Calculated properties

According to HSE06, the Ti interstitial in B₄C (No. 8) has a r_min(Ti–B), charge state q = -2 of 2.01 Å.